Task: estimate the DFT (PBEsol) result for Zn$_{2}$Sn$_{2}$S$_{3}$Se in Cm.
Answer: formation energy -0.53 eV/atom

Task: estimate the DFT (LDA) result for CdHg$_{5}$S$_{2}$Te$_{4}$ in P3m1 (remark: doubtful: it includes the strain energy of another functional's geometry).
Answer: formation energy -0.18 eV/atom

Task: estimate the OFR2 result for Ti$_{2}$GaSb$_{3}$ in P$\bar{4}$m2.
Answer: formation energy -0.42 eV/atom

Q: What does DFT (PBEsol) give for InGa$_{5}$BN$_{7}$ in R3m?
A: The formation energy is -0.38 eV/atom.